DFT results

Task: estimate the r2SCAN result for the titanium nickel germanide TiNiGe2 (Pmn2_1).
Answer: formation energy -0.30 eV per atom

Task: estimate the PET-OMat-S (machine-learned potential) result for SnGe (P63mc).
Answer: formation energy 0.03 eV per atom

Q: What does r2SCAN give for the Pt-Au-Ag compound Pt5Au3Ag2 (P1) (remark: doubtful: it includes the strain energy of another functional's geometry)?
A: The formation energy is 0.03 eV per atom.

Q: What does PBEsol give for ordered Ta0.25Nb0.75Cr2 (P3m1)?
A: The formation energy is -0.04 eV per atom.

Q: What does MACE-MPA-0 (machine-learned potential) give for ScGaBi2O6 (R3)?
A: The formation energy is -2.09 eV per atom.

Q: What does PBEsol give for magnesium metagermanate (C2/m)?
A: The formation energy is -2.18 eV per atom.
In the lab, MgGeO3 (phase not stated) shows a formation enthalpy of -1208.3 kJ/mol, or -2.5046 eV/atom (298 K).

Task: estimate the PET-OMat-S+D3(BJ) (machine-learned potential) result for a 2D slab of ordered Zr0.5Ti0.5S3 (Pm) (1-layer-thick film).
Answer: formation energy -1.19 eV per atom

Task: estimate the r2SCAN result for InGa3B2P6 (C2).
Answer: formation energy -0.33 eV per atom

Q: What does PBE+D3 give for α-trisilicon tetranitride (remark: doubtful: it includes the strain energy of another functional's geometry)?
A: The formation energy is -1.18 eV per atom.
When it is measured, the formation enthalpy is -828.9 kJ/mol (α).

Task: estimate the LDA result for ordered HfSe1.5S0.5 (Cm) (remark: doubtful: it includes the strain energy of another functional's geometry).
Answer: formation energy -1.41 eV per atom

Task: estimate the MACE-MPA-0+D3(BJ) (machine-learned potential) result for Ac4 Br1 Cl3 O4 (I4mm).
Answer: formation energy -3.34 eV per atom

Q: What does LDA give for HgZn3S2Te2 (Cm) (remark: doubtful: it includes the strain energy of another functional's geometry)?
A: The formation energy is -0.44 eV per atom.

Task: estimate the revPBE result for L12 MgAg3 (Pm-3m) (remark: doubtful: it includes the strain energy of another functional's geometry).
Answer: formation energy -0.12 eV per atom

Task: estimate the rev-vdW-DF2 result for the tin lead oxide SnPb3O4 (I4mm).
Answer: formation energy -1.31 eV per atom

Task: estimate the r2SCAN result for the lithium germanide Li9Ge4 (P6_3/mmc) (remark: doubtful: it includes the strain energy of another functional's geometry).
Answer: formation energy -0.37 eV per atom

Q: What does PET-OMat-S (machine-learned potential) give for Al7 As1 P3 Sb3 (P1)?
A: The formation energy is -0.37 eV per atom.

Task: estimate the PBE result for ordered Al0.5In0.5 (P4/mmm).
Answer: formation energy 0.17 eV per atom

Task: estimate the PBE result for a 2D slab of Ge1 Sb2 Se4 (R3m) (1-layer-thick film) (remark: doubtful: it includes the strain energy of another functional's geometry).
Answer: formation energy -0.22 eV per atom

Task: estimate the PBE+D3(BJ) result for ordered Zr0.5Ti0.5Te2 (P2/m).
Answer: formation energy -0.79 eV per atom

Task: estimate the PBEsol result for Al8 As1 P3 Sb4 (R3m).
Answer: formation energy -0.25 eV per atom

Task: estimate the SevenNet-l3i5 (machine-learned potential) result for a 2D slab of Se1 Te1 Zr1 (P3m1) (1-layer-thick film) (remark: doubtful: it includes the strain energy of another functional's geometry).
Answer: formation energy -1.10 eV per atom

Q: What does PBEsol give for In3 P2 Sb1 (Pm)?
A: The formation energy is -0.12 eV per atom.

Q: What does LDA give for the titanium vanadium oxide TiVO4 (I-4m2) (remark: doubtful: it includes the strain energy of another functional's geometry)?
A: The formation energy is -3.08 eV per atom.

Q: What does PBEsol give for Rb2K2SeS4 (Cmm2) (remark: doubtful: it includes the strain energy of another functional's geometry)?
A: The formation energy is -0.69 eV per atom.

Q: What does PBE give for Li1 Na3 Nb2 O12 Sb2 (R3)?
A: The formation energy is -2.01 eV per atom.

Task: estimate the PET-MAD-S 1.6+D3(BJ) (machine-learned potential) result for Bi2S2BrCl (Pmn21).
Answer: formation energy -0.84 eV per atom

Task: estimate the PBE result for hexagonal cadmium(II) telluride (P6_3mc) (remark: doubtful: it includes the strain energy of another functional's geometry).
Answer: formation energy -0.43 eV per atom
When CdTe (F-43m) is measured, the formation enthalpy is -92.5 kJ/mol, or -0.479 eV/atom (single crystal, 298 K).

Q: What does LDA give for spinel magnesium thioaluminate (remark: doubtful: it includes the strain energy of another functional's geometry)?
A: The formation energy is -1.34 eV per atom.

Q: What does PBE give for C1 Hf4 N4 Zr1 (R3m)?
A: The formation energy is -1.63 eV per atom.

Q: What does LDA give for the Ni-Cu-Al compound NiCuAl2 (P4/mmm)?
A: The formation energy is -0.48 eV per atom.

Q: What does PBEsol give for Br3 I1 P4 Sn4 (P1)?
A: The formation energy is -0.17 eV per atom.

Q: What does PBE give for Br4 Cd3 F2 (I4/mmm)?
A: The formation energy is -1.24 eV per atom.